Computed values

Crystal & Space group & Functional & Surface energy per unit area [J m-2] \\
\hline
ZnInAsSe (110) surface & I2$_1$2$_1$2$_1$ & DFT (r2SCAN) & 0.6 \\